Compound & Space group & System & experiment & Theory & Remark & Result \\
\hline
ordered Sn0.125Ge0.125Si0.75 & Pmm2 & - & - & M08-HX & - & calculated widest gap near the Fermi level 2.779 eV; calculated gap between filled and empty levels 2.779 eV \\
SrMoWS6 & C2 & - & - & PBEsol+DMFT & - & largest lasting moment of a d shell in the paramagnet 0.064 μB; largest instantaneous moment of a d shell 1.711 μB \\
chalcopyrite-type CuPN2 & - & - & - & DD-r2SCANH & - & calculated widest gap near the Fermi level 3.550 eV; calculated gap between filled and empty levels 3.550 eV \\
Ca4Ir & Pm-3m & neutral Ca vacancy defect (2-fold site), simulation box of 40 atoms & - & HSE12s & - & density of states within about 0.4 eV of the Fermi level 0.530 states/eV per atom \\
antiperovskite Sm3AlC & - & neutral C vacancy defect, 40-atom cell, chemical potentials of the pure elements & - & MACE-MPA-0 (machine-learned potential) & - & defect formation energy 0.61 eV \\
ZrSSe & P2/m & neutral S-on-Se antisite, 24-atom cell & ZrSSe (P-3m1): band gap 1.46 eV (single crystal, n-type, approximate) & HSE06+D3(BJ) & - & calculated widest gap near the Fermi level 1.229 eV; calculated gap between filled and empty levels 1.229 eV \\
LaRu2Ge2 & I4/mmm & (100) surface, 8.5 Å film & - & HSE06 & - & work function 4.09 eV \\
Co3Pt4Cu & P4/mmm & - & - & HISS & doubtful: the cells may be in different spin or electronic states, so their differences needn't come from the stated change & net moment 1.00 μB/atom \\